1. OH-terminated α-cristobalite SiO₂(101), 4.9 single SiOH/nm², reaction O-Zr(NEtMe)3* + O3 → O-Zr(NEtMe)2(NMeCHMe-OOOH)* (oxidant's insertion; following O-H* + Zr(NEtMe)4 → O-Zr(NEtMe)3* + HNEtMe; the grafted Zr is bonded to one O and one OH of the surface), 1.63 nm² surface cell: rev-vdW-DF2//r2SCAN+rVV10 (remark: not checked against measurements; an electron probably moves on adsorption; its electronic state is in doubt; the surface has already gained unpaired spins) adsorption energy before reaction (negative if bound) -1.44 eV